SrInP (P4/nmm); r2SCAN; bulk elastic modulus: 39 GPa
orthorhombic MgCu2SiS4 (Pmn21), titanium dopant on a copper site, 1-in-8 replacement; r2SCAN; substitution energy: 0.7 eV
WMo3P6As2 (Cm); HSE12s; density of electronic states g(E) within roughly 0.4 eV on either side of the Fermi level: 0.131 states/eV per atom
monoclinic LaAgSeTe (P21/c), sulfur dopant on a tellurium site, 1-in-8 replacement; r2SCAN; lattice parameter along the a axis: 6.903 Å; unit-cell edge length b: 7.970 Å; cell parameter along the c axis: 7.846 Å; avg. dopant–NN distance (3 neighbors): 2.608 Å; lattice volume change on a per-atom basis: -0.991 %